DFT results

crystal, symmetry, theory, plasma frequency ωp [eV], root mean square (RMS) electron velocity on the Fermi surface [×10⁵ m/s], figure of merit ρ0λ [×10⁻¹⁶ Ω m²], smallest principal plasma frequency [eV], largest principal plasma frequency [eV], ρ0λ along the best axis [×10⁻¹⁶ Ω m²]
NbCoGe, Pnma, r2SCAN, 1.53, 2.05, 45.2, 1.31, 1.78, 35.5